Sc$_3$Hf$_3$MnTe$_2$ (P-62m) by HSE06 hybrid DFT -> average DOS within approximately ±0.4 eV of the Fermi level 0.516 states/eV per atom, electron spin polarization in an energy window around E$_F$ -2.74 %, highest spin moment of any atom 3.014 Bohr magnetons
HfTa4VC4 (R-3m), neutral V-on-Hf antisite, 40-atom cell by r2SCAN meta-GGA -> average DOS within approximately ±0.4 eV of the Fermi level 0.366 states/eV per atom
InVCGe (R3m), 2D sheet, 3 layers by DFT-LDA -> calculated electronic band gap 0.00 eV
Fr$_2$PdBr$_6$ (Fm-3m) by GGA-PBEsol -> formation energy from the elements -1.14 eV/atom
SrCo$_2$Ga$_2$, (100) slab, about 10 Å thick, with Sn for the outermost Ga by DFT-LDA -> calculated electronic band gap 0.00 eV
Ti$_3$MoCo$_2$ (P4/mmm), (101) surface plane, 11.4 Å film by GGA-PBEsol -> calculated electronic band gap 0.00 eV
Ba$_2$Au$_4$Ga$_3$Sb (C222), La$_{Ba}$ center, 1 in 6 by GGA-PBEsol -> average DOS within approximately ±0.4 eV of the Fermi level 0.509 states/eV per atom
ZrTi$_2$TaN (P4/mmm) by GGA-PBEsol -> volume per atom 15.2 Å3/atom